1. TaTiSi (space group I4/mmm): HSE06 calculated band gap 0.0 eV
2. SbTe3 (space group P4/mmm): LDA (remark: without LO-TO splitting) highest zone-center phonon frequency 160 cm-1
3. Ca6Sn2O (space group Fm-3m): vdW-DF-cx (remark: doubtful: the gap is so narrow that the bands may be inverted) hole mass (harmonic mean over directions) 0.377 m_e
4. MgRhZn (space group Imma): r2SCAN density of states within about 0.2 eV of the Fermi level 0.367 states/eV per atom, Drude plasma energy (mean over directions) 5.395 eV, resistivity times mean free path, ρλ (mean over directions) 12.26 10⁻¹⁶ Ω m²
5. HgMn3Se3Te (space group P3m1): PBEsol (remark: not the ground state) bulk modulus 47 GPa
6. Be2ZnSe2Te (space group I-4m2): r2SCAN density 4.910 g/cm³, mean distance to the nearest neighbour 2.335 Å, lattice constant a 3.882 Å, lattice constant c 16.56 Å, mean distance from the Be site to its 4 nearest neighbours 2.355 Å
7. Ta6C5 (space group C2/m): HSE06 calculated band gap 0.0 eV
8. ZnIn2O4 (space group R3m): HSEsol calculated smallest direct gap 2.101 eV
9. BaWO4 (space group P21/m): PBEsol formation energy -2.7 eV/atom; vs experiment: BaWO4 (I41/a): formation enthalpy -1703 kJ/mol (298 K)
10. SrRuZnH6 (space group R3m): HSE06 lowest optical phonon at the zone centre (negative if imaginary) 63.16 cm⁻¹
11. InGa2AlSb4 (space group C2/m): PBEsol volume 24 Å³/atom
12. Cu3PSe4 (space group P-43m), +1% biaxial strain in the (001) plane: PBEsol (remark: without LO-TO splitting) highest zone-center phonon frequency 306 cm-1